amorphous InGaZnO_x (In/Ga/Zn molar ratio 1/3/2), Zn atom (neighbours O at 1.91, 1.95 and 2.10 Å; H at 1.61 Å; nearest metal Ga at 2.99 Å; 1.61 Å from the defect) at interstitial H (charge -1; as H on metal; nearest metals Zn at 1.6 Å, In at 2.1 Å, Ga at 2.4 Å, Ga at 3.1 Å and Ga at 3.2 Å) | HSE06 ΔSCF on r2SCAN geometries (remark: not checked against measurements; a learned potential made the glass; usually not the lowest form at this charge; includes a lasting rearrangement of the glass; without the cell's charged background, about 0.2 eV higher per unit of positive charge) | core-level Zn 2p binding-energy shift (relative to its element's mean in the defect-free film) 0.13 eV
amorphous InGaZnO_x (In/Ga/Zn molar ratio 1/3/6), Zn atom (neighbours O at 1.92, 2.00 and 2.02 Å; H at 1.61 Å; nearest metal Zn at 2.88 Å; 1.61 Å from the defect) at interstitial H (charge -1; as H on metal; nearest metals Zn at 1.6 Å, Zn at 1.6 Å, In at 2.7 Å, Zn at 3.1 Å and Zn at 3.2 Å) | r2SCAN ΔSCF (remark: not checked against measurements; a learned potential made the glass; usually not the lowest form at this charge; includes a lasting rearrangement of the glass; without the cell's charged background, about 0.2 eV higher per unit of positive charge) | core-level Zn 2p binding-energy shift (relative to its element's mean in the defect-free film) 0.13 eV
amorphous InGaZnO_x (In/Ga/Zn molar ratio 1/1/2), Zn atom (neighbours O at 1.88, 1.88 and 1.97 Å; nearest metal Zn at 2.84 Å; 2.76 Å from the defect) at an O vacancy (charge +2; the missing O was bonded to 1 In and 3 Zn; nearest metals In at 2.1 Å, Zn at 2.3 Å, Zn at 2.5 Å, Zn at 2.8 Å and Ga at 3.4 Å) | HSE06 ΔSCF on r2SCAN geometries (remark: not checked against measurements; a learned potential made the glass; without the cell's charged background, about 0.2 eV higher per unit of positive charge) | core-level Zn 2p binding-energy shift (relative to its element's mean in the defect-free film) 0.74 eV
amorphous InGaZnO_x (In/Ga/Zn molar ratio 2/1/1), Zn atom (neighbours O at 1.97, 2.01, 2.03 and 2.49 Å; H at 1.66 Å; nearest metal Zn at 3.04 Å; 1.66 Å from the defect) at an O vacancy holding two H (charge 0; as two H on metals; the missing O was bonded to 1 In, 1 Ga and 2 Zn; nearest metals In at 1.9 Å, Ga at 2.0 Å, Zn at 2.1 Å, Zn at 2.2 Å and Zn at 3.6 Å) | LAK ΔSCF on r2SCAN geometries (remark: not checked against measurements; a learned potential made the glass) | core-level Zn 2p binding-energy shift (relative to its element's mean in the defect-free film) 0.20 eV
low-density amorphous InGaZnO4 (5.53 g/cm³), Zn atom (neighbours O at 1.88, 1.91 and 2.00 Å; nearest metal Zn at 3.10 Å; 2.26 Å from the defect) at an O vacancy (charge +2; the missing O was bonded to 1 Ga and 2 Zn; nearest metals Zn at 2.3 Å, Ga at 2.3 Å, Ga at 3.0 Å, Zn at 3.2 Å and Ga at 3.8 Å) | r2SCAN ΔSCF (remark: not checked against measurements; a learned potential made the glass; includes a lasting rearrangement of the glass; without the cell's charged background, about 0.2 eV higher per unit of positive charge) | core-level Zn 2p binding-energy shift (relative to its element's mean in the defect-free film) 1.04 eV
amorphous In-Ga-Zn oxide (In:Ga:Zn = 2:2:1), Zn atom (neighbours O at 1.98, 1.99 and 2.23 Å; H at 1.65 Å; nearest metal Ga at 3.10 Å; 1.65 Å from the defect) at interstitial H (charge -1; as H on metal; nearest metals Zn at 1.6 Å, In at 2.0 Å, In at 3.3 Å, Ga at 3.4 Å and In at 3.6 Å) | LAK ΔSCF on r2SCAN geometries (remark: not checked against measurements; a learned potential made the glass; usually not the lowest form at this charge; includes a lasting rearrangement of the glass; without the cell's charged background, about 0.2 eV higher per unit of positive charge) | core-level Zn 2p binding-energy shift (relative to its element's mean in the defect-free film) 0.31 eV
amorphous In-Zn oxide (In:Zn = 1:1), Zn atom (neighbours O at 2.04, 2.04, 2.04, 2.08 and 2.15 Å; nearest metal In at 2.99 Å), defect-free, quenched sample 3 | HSE06 ΔSCF on r2SCAN geometries (remark: not checked against measurements; a learned potential made the glass) | core-level Zn 2p binding-energy shift (relative to its element's mean in the defect-free film) -0.08 eV
amorphous GaZnO_x (Ga/Zn = 1/2), Zn atom (with a share of the trapped electrons; neighbours O at 1.94, 1.98 and 2.00 Å; nearest metal Zn at 2.50 Å; 1.76 Å from the defect) at an O vacancy holding one H (charge -1; as H on metal; the missing O was bonded to 4 Zn; nearest metals Zn at 1.6 Å, Zn at 1.8 Å, Zn at 1.9 Å, Zn at 2.1 Å and Zn at 2.9 Å) | HSE06 ΔSCF on r2SCAN geometries (remark: not checked against measurements; a learned potential made the glass; it may ionize in a larger cell; metals trap two of the electrons, and in HSE06 such forms are almost never as stable as charge +1; without the cell's charged background, about 0.2 eV higher per unit of positive charge) | core-level Zn 2p binding-energy shift (relative to its element's mean in the defect-free film) -0.71 eV